Calculated properties

## Al2 Lu1 O6 Y1 (P2₁/c)
r2SCAN results
formation energy from the elements: -3.42 eV per atom

## tetragonal ZrSiO<sub>4</sub> (P-4m2)
LAK results
remark: doubtful: it includes the strain energy of another functional's geometry
formation energy from the elements: -2.78 eV per atom
measured: ZrSiO4 (zircon, I41/amd): formation enthalpy = -2033.4 kJ/mol, or -3.5125 eV/atom (298 K)

## orthorhombic Ba<sub>2</sub>FeNbO<sub>6</sub> (Amm2)
PBEsol results
remark: doubtful: it includes the strain energy of another functional's geometry
formation energy from the elements: -2.56 eV per atom

## Ta2Co3Ag (R-3m)
optB88-vdW results
remark: doubtful: it includes the strain energy of another functional's geometry
formation energy from the elements: 0.14 eV per atom

## orthorhombic ordered TiGa<sub>0.5</sub>Al<sub>0.5</sub> (Cmmm)
PBEsol results
formation energy from the elements: -0.46 eV per atom

## Ge2Bi2SeTe4 (Cm)
MACE-MPA-0 (machine-learned potential) results
formation energy from the elements: -0.16 eV per atom

## tetragonal ordered Al<sub>0.5</sub>Ga<sub>0.5</sub>P (P-4m2)
PBE results
formation energy from the elements: -0.52 eV per atom

## trigonal HfSnS<sub>2</sub>Se<sub>2</sub> (P3m1)
rev-vdW-DF2 results
formation energy from the elements: -0.97 eV per atom